First-principles data

compound & space group & system & functional & remark & result \\
\hline
Sr$_{2}$CrN$_{3}$ & P$\bar{1}$ & point defect $\mathrm{O_{N}}$, 2i Wyckoff site with reduced coordinates (0.4, 0.84, 0.91) & r²SCAN with HSE06 band edges & - & number of unpaired spins in charge state +1 0.00; number of unpaired spins in charge state 0 1 \\
MgTa$_{2}$Ir$_{3}$Sb$_{3}$ & Cc & point defect $\mathrm{V_{Ir}}$, Wyckoff position 4a (0.36, 0.41, 0.11) & r²SCAN with HSE06 band edges & - & number of unpaired spins in charge state +1 0.00; number of unpaired spins in charge state 0 1 \\
Mg$_{3}$TeO$_{6}$ & R3 & point defect $\mathrm{F_{O}}$, 9b (0.05, 0.37, 0.28) & r²SCAN with HSE06 band edges & - & number of unpaired spins in charge state +1 0.00; number of unpaired spins in charge state 0 1; number of unpaired spins in charge state -1 0.00 \\
MgAl$_{2}$TiO$_{6}$ & R3 & point defect $\mathrm{V_{Al}}$, Wyckoff position 3a (0, 0, 0.71) & r²SCAN with HSE06 band edges & further charges may be stable & number of unpaired spins in charge state 0 1; number of unpaired spins in charge state -1 0.00; number of unpaired spins in charge state -2 1; number of unpaired spins in charge state -3 0.00 \\
B2AsP & P-4m2 & interstitial P & r²SCAN with HSE06 band edges & - & number of unpaired spins in charge state 0 1; number of unpaired spins in charge state -1 0.00 \\
ordered inverse spinel MgGa$_{2}$O$_{4}$ & P4$_{1}$22 & point defect $\mathrm{F_{O}}$, Wyckoff 8d, x = 0.01, y = 0.26, z = 0.75 & r²SCAN with HSE06 band edges & further charges may be stable & number of unpaired spins in charge state +1 0.00; number of unpaired spins in charge state 0 1 \\
CuPt-ordered In$_{0.5}$Ga$_{0.5}$P & R3m & point defect $\mathrm{P_{i}}$ & r²SCAN with HSE06 band edges & - & number of unpaired spins in charge state +1 0.00; number of unpaired spins in charge state 0 1; number of unpaired spins in charge state -1 0.00 \\
Be$_{2}$PN$_{3}$ & Cmc2$_{1}$ & point defect $\mathrm{Cu_{Be}}$ & r²SCAN with HSE06 band edges & - & number of unpaired spins in charge state +2 1; number of unpaired spins in charge state +1 2; number of unpaired spins in charge state 0 1; number of unpaired spins in charge state -1 0.00 \\
Rb2Cu2TiS4 & P42/mcm & Ti on Cu's site & r²SCAN with HSE06 band edges & - & number of unpaired spins in charge state +2 1; number of unpaired spins in charge state +1 2; number of unpaired spins in charge state -1 0.00 \\
HgZn2S3 & Fdd2 & Hg vacancy & r²SCAN with HSE06 band edges & - & number of unpaired spins in charge state +4 0.00; number of unpaired spins in charge state +2 0.00; number of unpaired spins in charge state 0 0.00; number of unpaired spins in charge state -1 1; number of unpaired spins in charge state -2 0.00 \\
Sr$_{2}$ZnO$_{3}$ & Pnma & point defect $\mathrm{F_{O}}$, 4c site (0.17, 0.25, 0.77) & r²SCAN with HSE06 band edges & further charges may be stable & number of unpaired spins in charge state +1 0.00; number of unpaired spins in charge state 0 1 \\
HfSnSi2O7 & C2 & Si vacancy & r²SCAN with HSE06 band edges & - & number of unpaired spins in charge state -2 0.00; number of unpaired spins in charge state -3 1; number of unpaired spins in charge state -4 0.00 \\